First-principles data

- PdAs2 (Pa-3): r²SCAN density of states within about 0.4 eV of the Fermi energy 0.203 states/eV per atom, G_VRH 64.94 GPa, Young's modulus (Voigt–Reuss–Hill average) 165.8 GPa, single-crystal elastic constant C11 254.9 GPa, single-crystal elastic constant C12 58.00 GPa, single-crystal elastic constant C44 48.87 GPa
- rhombohedral Ni3Fe (R-3m), -1.5% (0001) biaxial strain: PET-OMat-S (machine-learned potential) strain energy per atom 5.149 meV/atom, direction-averaged in-plane stress σ_ip (positive for tension) -0.576 GPa
- trigonal In2Al4N5P (P3m1), +1% (0001) biaxial strain: r²SCAN calculated E_g 0.00 eV
- InGaN2 (P3m1): GFN1-xTB (tight binding) (remark: without LO-TO splitting) maximum zone-center phonon frequency (no LO-TO splitting) 466 cm⁻¹
- trigonal C2Si (P3m1), -3.6% (0001) biaxial strain, out-of-plane dimension fixed: HSE06@PBE calculated E_g 1.78 eV
- Hf5MoC4 (P-3m1), at 6 GPa: PET-OMat-S (machine-learned potential) mean atomic volume 14.3 Å3/atom
- orthorhombic Nb3VO8 (Cmmm), uniaxial strain ∥ [010]: -1%: r²SCAN (remark: not the ground state) maximum first-shell bond length around oxygen 2.088 Å, average transverse strain 0.201 %
- Ta3CN2 (C2/m), -0.5% uniaxial strain along [100]: r²SCAN maximum first-shell bond length around tantalum 2.364 Å, average transverse strain 0.136 %
- monoclinic ScYO3 (C2/m): GGA-PBE (remark: doubtful) effective mass of electrons 1.78 m₀
- orthorhombic TaNbAsBi (Imm2): MS2 calculated E_g 0.00 eV
- orthorhombic MgSnO2 (Imma): rev-vdW-DF2 mean atomic volume 17.6 Å3/atom
- La3NbO7 (Cmcm), -4.5% uniaxial strain along [100]: GGA-PBE calculated minimum direct band gap 2.928 eV